Simulation summary

r2SCAN+rVV10 gives Ca₄SiN (Cmcm, No. 63) an interstitial electron count per f.u. of 0.37.